Rh-Cu-Al compound RhCuAl4 (C2/m, no. 12); HSE; electronic density of states near the Fermi level (within about 0.2 eV): 0.224 states/eV per atom
Na2SnBrI3 (I4mm, no. 107); r²SCAN; volume per atom: 43.6 Å^3/atom
Al3VC2P2 (P-3m1, no. 164); PET-MAD-S 1.6 (machine-learned potential); C44: 39.04 GPa; Hill-averaged Poisson ratio: 0.318; longitudinal wave velocity of the polycrystalline aggregate: 8.171 km s⁻¹; S-wave velocity of the polycrystalline material: 4.224 km s⁻¹; ΘD (elastic): 619.0 K
SrMgAl4 (P6/mmm); GGA-PBEsol; electronic density of states near the Fermi level (within about 0.2 eV): 0.504 states/eV per atom; shear modulus (VRH average): 25.18 GPa; VRH-averaged elastic modulus E: 63.93 GPa; Hill-averaged Poisson ratio: 0.270; longitudinal wave velocity of the polycrystalline aggregate: 5.364 km s⁻¹; S-wave velocity of the polycrystalline material: 3.013 km s⁻¹
W3TaSi8 (Cmmm); r²SCAN; formation energy: -0.32 eV/atom
AuCuPdSn (Ama2); GGA-PBEsol; volume per atom: 16.0 Å^3/atom
Ta-Nb-Ga compound Ta4NbGa3 (I4/mmm, no. 139); r²SCAN; reflectance at 589 nm: 54.76 %; RI at 589 nm: 3.322; RI at 193 nm: 1.791; absorption index k at 193 nm: 2.435
Cs2Cu2HfTe4 (cesium copper hafnium telluride) (C222, no. 21); GGA-PBEsol; volume per atom: 32.5 Å^3/atom
SrAsP (Pna2_1, no. 33); WC; harmonic average of the effective mass of holes over crystal directions: 1.303 m_e
SrCa2Cr3Ni3P6 (F222), at 3 GPa; r²SCAN; volume per atom: 15.7 Å^3/atom
okayamalite (Ca2B2SiO7), uniaxial strain ε = +1% along [100]; GLLB-SC; electron effective mass m*: 0.56 m_e
RbPbBi (P63mc), +2% biaxial strain in the (11-20) plane; HSE; cell parameter a: 4.765 angstrom; cell length c: 13.71 angstrom; ρ: 6.283 g/cm³; ⟨dNN⟩: 3.300 angstrom; minimum distance from Bi to its nearest neighbors: 3.082 angstrom; maximum first-shell bond length around bismuth: 3.113 angstrom